First-principles data

With DFT-r2SCAN, we obtain for TiNbIn [P6_3/mmc] a nearest neighbours (Ti–In) of 2.76 Å and a nearest neighbours (Nb–Nb) of 2.81 Å. With r2SCAN+U, we obtain for Ag7CrF12 [R-3] a nearest neighbours (Cr–F) of 1.91 Å and a nearest neighbours (Ag–F) of 2.14 Å. Calculations on ScMnGe [P4/nmm] with DFT-r2SCAN yield a nearest neighbours (Mn–Ge) of 2.61 Å and a nearest neighbours (Sc–Ge) of 2.82 Å. Calculations on In4SbSe3 [I4/mmm] with r2SCAN+rVV10 yield a nearest neighbours (In–Se) of 2.86 Å and a nearest neighbours (In–Sb) of 2.95 Å.